DFT results

[RPBE] Cu (Fm-3m), periodically ordered alloy containing 1 Pt_Cu per 16 Cu lattice sites, Cu15Pt (neutral, Im-3m), loaded in tension along [110] with the transverse and shear stresses relaxed (remark: not checked against measurements; earlier instabilities weren't tested): ideal tensile strength (first maximum of the true stress) = 4.55 GPa, engineering tensile strain at peak stress = 7.5 %, change in ideal tensile strength relative to the pure host = 2.6 %
[RPBE] Ru (P6_3/mmc), periodically ordered alloy containing 1 Zn_Ru per 16 Ru lattice sites, neutral Ru15Zn supercell, space group P-6m2, uniaxial tension along [0001], all other stress components relaxed (remark: not checked against measurements; earlier instabilities weren't tested; the pure host has one before its peak): ideal tensile strength (first maximum of the true stress) = 28.0 GPa, engineering tensile strain at peak stress = 12.5 %, change in ideal tensile strength relative to the pure host = -29.6 %